DFT results

When a Ga atom (neighbours O at 1.83, 1.85, 1.88 and 1.93 Å; nearest metal Zn at 3.10 Å; 2.61 Å from the defect) at interstitial H (charge 0; as H on metal; nearest metals Zn at 1.7 Å, Zn at 1.8 Å, Ga at 2.6 Å, Ga at 3.3 Å and Zn at 3.3 Å) in underdense amorphous InGaZnO4 of density 5.53 g/cm³ is calculated with r²SCAN (remark: a learned potential made the glass; this form is never the stable one in HSE06), the site-projected s spin magnetisation (PAW sphere) is -0.001 electrons, the atomic p spin population (PAW sphere) is -0.002 electrons and the d-orbital spin population in the atom's PAW sphere is 0.001 electrons.